Simulation summary

zirconium trisulfide (ZrS<sub>3</sub>) (No. 63) was studied in r2SCAN+D3(BJ), where its electron effective mass m* equals 0.77 m0.
BiMoN3 (Ama2) (-1% uniaxial strain along [100]) was studied in r2SCAN, where its electron effective mass m* equals 0.45 m0.
Within LDA, scandium bromide (ScBr<sub>3</sub>) (No. 176) is found to have an electron effective mass m* of 1.22 m0.
Within mBJ, SnSi2O6 (C222) (+1.2% biaxial strain in the (001) plane) is found to have an electron effective mass m* of 0.83 m0.
Within optPBE-vdW, SrScAgTe<sub>3</sub> (No. 12) is found to have an electron effective mass m* of 0.49 m0.
Within PBEsol, CdZn<sub>4</sub>SeTe<sub>4</sub> (No. 8) ([0001]–[1-100] shear strain: +1.2%) (remark: doubtful: it relaxed to a cell whose proportions differ from the given one's by over 8%) is found to have an electron effective mass m* of 0.08 m0.
Au<sub>3</sub>PSe<sub>4</sub> (No. 31) was studied in HSE06, where its electron effective mass m* equals 0.36 m0.
Pb<sub>2</sub>Ti<sub>4</sub>O<sub>9</sub>F<sub>2</sub> (No. 12) was studied in r2SCAN, where its electron effective mass m* equals 1.78 m0.
Within r2SCAN, Sn<sub>3</sub>Ge<sub>2</sub>SiN<sub>8</sub> (No. 160) (uniaxially strained by -0.5% along [1-100]) is found to have an electron effective mass m* of 0.22 m0.
Within PBEsol, Ca<sub>4</sub>Bi<sub>2</sub>O (No. 139) (under biaxial strain of +3% in the (100) plane) is found to have an electron effective mass m* of 0.21 m0.
Ge<sub>3</sub>Si<sub>7</sub> (No. 8) was studied in PBEsol (remark: doubtful), where its electron effective mass m* equals 0.26 m0.
Within r2SCAN+rVV10, W<sub>3</sub>Se<sub>2</sub>Te<sub>4</sub> (No. 156) (uniaxially strained by -0.8% along [1-100]) is found to have an electron effective mass m* of 0.43 m0.